Q: What does HSE03 give for substitutional Rb on the K site (4-fold site) in tetragonal TaK3O8 (I-42m) (1/6 substitution)?
A: The computed largest energy gap near the Fermi level is 5.105 eV and the computed HOMO-LUMO energy gap ΔEHL is 5.105 eV.